{"formula": "hydroxylated (-111) surface of monoclinic HfO2 (2.3 terminal OH/nm², 2.3 bridging OH/nm², 2.3 H2O/nm²)", "case": "surface Hf atom (bonded to 6 O, and to O of the adsorbate; 2.0 Å below the adsorbate-free surface's top heavy atom) beside intact adsorbed EtOH, surface coverage 0.76 nm⁻²", "xc": "r2SCAN on r2SCAN+rVV10 geometries", "Bader charge of Hf (ground state) [e]": 2.67, "Bader charge of Hf (with the core hole, counting its charge) [e]": 2.82}